Computed values

We ran r2SCAN+rVV10 on a surface O atom (bonded to Hf, and to Si of the adsorbate; accepting an H bond from O; level with the adsorbate-free surface's top heavy atom) beside the adsorbed product of the step O-H* + SiH2(NEt2)2 → O-SiH2(NEt2)* + HNEt2 on hydroxylated monoclinic HfO2(-111), with 2.3 terminal OH and 2.3 bridging OH per nm² (coverage 0.76 per nm²) (remark: the product may have lower forms) and found that its bond length O-Hf is 2.07 Å, its bond length O-Si (to the adsorbate) is 1.62 Å and its hydrogen-bond length from H to its acceptor (accepted from O) is 1.94 Å.